When an isolated [2$\bar{1}$$\bar{1}$0] wire in vacuum, 0.98 nm in diameter, of Pt$_2$Al$_3$ (P$\bar{3}$m1) (20 atoms per unit cell, composition Al$_{12}$Pt$_8$, T = 300 K, transport along the wire axis) is calculated with PBEsol + non-self-consistent spin-orbit coupling on rescaled r²SCAN geometries (remark: not checked against measurements; partly reconstructed from the ideal cut), the ballistic conductance is 7.08 G₀, the ballistic conductance per cross-sectional area is 0.727 ×10¹⁵ S/m², the ratio to the bulk's ballistic conductance per area is 1.52 and the ratio to the bulk's conductivity (at the same constant relaxation time) is 0.821.